DFT results

r2SCAN meta-GGA predicts that a vacancy of Ge next to interstitial H in alpha-quartz GeO2 [P3121] (charge -3) (remark: such values missed their lab check; an unsure alignment) has an initial-state Ge 2p core-level shift (CLS, binding-energy scale) from pristine bulk for one atom in the shell 3.4 Å from the defect center, higher in value of the shell's 2 site classes of -1.76 eV, a Ge 2p binding energy shift relative to defect-free bulk in the initial-state approximation (single atom 4.4 Å from the defect centre) of -1.92 eV, a Ge 2p binding energy shift relative to defect-free bulk in the initial-state approximation (single atom 4.5 Å from the defect centre) of -1.94 eV, an initial-state O 1s core-level binding-energy shift relative to the perfect crystal, averaged over 2 atoms 4.5 Å from the defect center of -2.01 eV, an initial-state O 1s core-level binding energy shift relative to pristine bulk for an atom 4.8 Å from the defect center (3rd highest value among 3 inequivalent site types at that distance) of -2.25 eV and an O 1s BE shift vs. defect-free bulk in the initial-state approximation (single atom 4.8 Å from the defect centre, 2nd highest in value of 3 environments at this distance) of -2.18 eV.